FeLiGeO4 (space group R3); r2SCAN+U; B_0: 82 GPa
Fe2CoAl4 (space group I4/mmm); r2SCAN+DMFT at 600 K with a fixed double counting, paramagnetic; DMFT bandgap E_g in the PM phase: 0.0 eV; mass enhancement m*/m from DFT+DMFT: 1.50; linear specific-heat coefficient γ (DMFT, per f.u.): 9.8 mJ/(mol K²); largest single-axis instantaneous local moment from dynamical mean-field theory: 1.65 μ_B; largest long-time local moment (z component, paramagnetic DMFT): 0.40 μ_B